Task: estimate the SOGGA result for the (10-10) surface of Cu2SnBi (P-3m1) (11.0 Å film).
Answer: calculated electronic band gap 0.0 eV

Q: What does HSE12s give for the (11-20) surface of CsGeBiBr6 (P312) (7.3 Å film)?
A: The calculated electronic band gap is 3.5 eV.